Calculated properties

Task: estimate the rev-vdW-DF2//r2SCAN+rVV10 result for H2 adsorbed on amorphous HfO2 with 6.7 OH per nm², carrying the product of O-H* + Ru(EtCp)(NC4H4) → O-Ru(EtCp)* + pyrrole (1.19 nm² cell) (remark: not checked against measurements; one patch of a glass that a learned potential made).
Answer: adsorption energy for molecular (undissociated) adsorption, negative if favorable -0.11 eV

Q: What does r2SCAN+rVV10 give for bis(ethylcyclopentadienyl)ruthenium adsorbed on a full inhibitor layer of p-toluidine (bound by toluidine → C7H8N* + ½ H2; 1.9 per nm²) on bare ruthenium(0001) (1.57 nm² cell) (remark: not checked against measurements)?
A: The adsorption energy for molecular (undissociated) adsorption, negative if favorable is -0.88 eV.

Task: estimate the r2SCAN+rVV10 result for Mo(C6H6)2 adsorbed on a full inhibitor layer of aniline (bound by aniline → C6H6N* + ½ H2; 2.7 per nm²), less one molecule per cell, on bare tungsten(110) (1.48 nm² cell) (remark: not checked against measurements; a structure isn't fully relaxed).
Answer: adsorption energy for molecular (undissociated) adsorption, negative if favorable -1.07 eV

Q: What does optB88-vdW//r2SCAN+rVV10 give for (1-ethyl-1,4-cyclohexadiene)(ethylbenzene)ruthenium adsorbed on a-Si2N2O with NH2, OH and NH surface densities of 1.7, 3.4 and 3.4 nm⁻² (1.18 nm² cell) (remark: not checked against measurements; one patch of a glass that a learned potential made; the slab has a lower form)?
A: The adsorption energy for molecular (undissociated) adsorption, negative if favorable is -1.17 eV.